Simulation summary

DFT (r2SCAN) gives Si5As3H [P-3m1] a shear modulus of 18 GPa and a Young's modulus of 44 GPa.
r²SCAN+rVV10 gives mikasaite (iron(III) sulphate) a shear modulus of 35 GPa and a Young's modulus of 86 GPa.
DFT (r2SCAN) gives Sc2Co5NiB [I4mm] a shear modulus of 58 GPa and a Young's modulus of 158 GPa.
DFT (r2SCAN) gives Pt3Al [Pm-3m] a shear modulus of 101 GPa and a Young's modulus of 266 GPa.
DFT (r2SCAN) predicts that spinel magnesium gallium oxide has a shear modulus of 85 GPa and a Young's modulus of 222 GPa.
DFT (PBEsol) predicts that MgZr2Cu2 [P4/mbm] has a shear modulus of 39 GPa and a Young's modulus of 105 GPa.
r²SCAN+rVV10 predicts that AgPt2IrSe6 [P-31m] has a shear modulus of 23 GPa and a Young's modulus of 60 GPa.
DFT (r2SCAN) gives VNi2Bi [P4/nmm] a shear modulus of 30 GPa and a Young's modulus of 78 GPa.
r²SCAN+D4 gives Bi2SbTe3 [P-3m1] a shear modulus of 19 GPa and a Young's modulus of 46 GPa.
DFT (r2SCAN) gives SrLa8Zr7N16 [P-1] a shear modulus of 107 GPa and a Young's modulus of 266 GPa.
DFT (r2SCAN) predicts that Pd5Pb [P-3m1] has a shear modulus of 36 GPa and a Young's modulus of 101 GPa.
r²SCAN+rVV10 predicts that ordered Hg0.25Cd0.25Zn0.5Te [I-4] has a shear modulus of 19 GPa and a Young's modulus of 49 GPa.
r²SCAN+rVV10 gives Bi2SiS4 [Ccce] a shear modulus of 16 GPa and a Young's modulus of 43 GPa.
DFT (r2SCAN) gives carbon dioxide [I-42d] a shear modulus of 137 GPa and a Young's modulus of 321 GPa. When CO2 (solid, Pa-3) is measured, the Young's modulus is 13.12 GPa (80 K).
r²SCAN+rVV10 predicts that Nb4O5 [P42/nmc] has a shear modulus of 128 GPa and a Young's modulus of 328 GPa.
r²SCAN+D4 gives TiNbSe4 [P2/m] a shear modulus of 26 GPa and a Young's modulus of 63 GPa.
DFT (r2SCAN) predicts that SrLaBiZnO6 [P21] has a shear modulus of 51 GPa and a Young's modulus of 136 GPa.
r²SCAN+U+rVV10 gives Tl4Cu11Sn3O18 [C2/m] a shear modulus of 32 GPa and a Young's modulus of 81 GPa.
DFT (r2SCAN) gives Ni3CuZn4 [P4/mmm] a shear modulus of 54 GPa and a Young's modulus of 146 GPa.
DFT (r2SCAN) predicts that V6IrSn [Pm-3] has a shear modulus of 96 GPa and a Young's modulus of 249 GPa.
DFT (r2SCAN) gives KAlSi [P4/nmm] a shear modulus of 20 GPa and a Young's modulus of 47 GPa.
DFT (r2SCAN) gives Rb2ThTi2O7 [I4/mmm] a shear modulus of 47 GPa and a Young's modulus of 120 GPa.
DFT (r2SCAN) gives YSc3C3 [R3c] a shear modulus of 57 GPa and a Young's modulus of 145 GPa.
DFT (r2SCAN) predicts that CsCl-type osmium monosilicide has a shear modulus of 142 GPa and a Young's modulus of 371 GPa.
r²SCAN+U predicts that Ce7Ni2O16 [Cmmm] has a shear modulus of 74 GPa and a Young's modulus of 196 GPa.
r²SCAN+D4 gives diyttrium trisulfide [R-3m] a shear modulus of 16 GPa and a Young's modulus of 41 GPa.
DFT (r2SCAN) predicts that silver nickel oxide [Cm] has a shear modulus of 35 GPa and a Young's modulus of 96 GPa.
DFT (r2SCAN) gives VIr2Pt6 [P-31m] a shear modulus of 106 GPa and a Young's modulus of 281 GPa.
r²SCAN+U predicts that PtTi2O6 [P42/mnm] has a shear modulus of 99 GPa and a Young's modulus of 262 GPa.
DFT (PBEsol) predicts that Ni2ZnGaGe2 [R3m] has a shear modulus of 36 GPa and a Young's modulus of 98 GPa.
DFT (r2SCAN) predicts that Pd7InBi13 [R3] has a shear modulus of 21 GPa and a Young's modulus of 58 GPa.
DFT (r2SCAN) gives Pd4Te [Fdd2] a shear modulus of 22 GPa and a Young's modulus of 62 GPa.